A Se atom occupying a P lattice site (Se_P) (next to 3 Al and 1 In) in InAl3PAs3 (P3m1) (1 of 6 replaced) was studied in MACE-MPA-0 (machine-learned potential), where its substitution energy E_sub equals -0.29 eV.
An Ir atom occupying a Ru lattice site (Ir_Ru) (next to 3 Pt and 9 Ru) in Ru-Pt compound Ru5Pt (P-62m) (1 of 30 replaced) was studied in PBEsol, where its substitution energy E_sub equals 0.03 eV.
Within PBEsol, a Ti atom occupying a Ta lattice site (Ti_Ta) in Ta-Rh-Al compound TaRhAl2 (P4/mmm) (1 of 8 replaced) is found to have a substitution energy E_sub of -0.45 eV.
A Pt atom occupying a Cu lattice site (Pt_Cu) in strontium copper silicide (SrCu2Si2) (I4/mmm) (1 of 10 replaced) was studied in r2SCAN, where its substitution energy E_sub equals -1.48 eV.
Within optPBE-vdW, an In atom occupying a Mg lattice site (In_Mg) in ordered Mg0.5Hg0.5O (R-3m) (1 of 13 replaced) (remark: doubtful: it includes the strain energy of another functional's geometry) is found to have a substitution energy E_sub of 2.97 eV.
Ti substituting for Au in A15 V3Au (Pm-3n) (1 in 8) was studied in HSE06, where its substitution energy E_sub equals -0.57 eV.
A Ru atom occupying a Mg lattice site (Ru_Mg) in MgO2 (magnesium dioxide) (Pa-3) (1 of 8 replaced) was studied in vdW-DF-cx (remark: doubtful: it includes the strain energy of another functional's geometry), where its substitution energy E_sub equals 4.10 eV.
An In atom occupying a Si lattice site (In_Si) in strontium nickel silicide (SrNiSi2) (R-3m) (1 of 16 replaced) was studied in PET-OMat-S (machine-learned potential), where its substitution energy E_sub equals 0.93 eV.